Calculated properties

Within rVV10, CaMgAg2Au3 (C2) (remark: doubtful: it includes the strain energy of another functional's geometry) is found to have a mixing energy relative to CaMgAg5 and CaMgAu5 in the I-4m2 structure of -48.35 meV per atom.